LDA gives a (101) film of CaCo2As2 (about 7 Å thick (on the ordered crystal's own axes), with Sb for the outermost As) a work function Φ of 4.64 eV.
r2SCAN predicts that a Hf6Al2CN(1 1 0) slab (C2/m, #12) (slab thickness = 12.7 Å) has a work function Φ of 3.40 eV.
r2SCAN predicts that an ordered PdGe0.5Si0.5(1 0 0) slab (Pmn21, #31) (slab thickness = 5.2 Å) has a work function Φ of 4.60 eV.
PBE+D3(BJ) gives a stage-1 LiC6(10-10) slab (slab thickness = 7.5 Å) a work function Φ of 5.61 eV.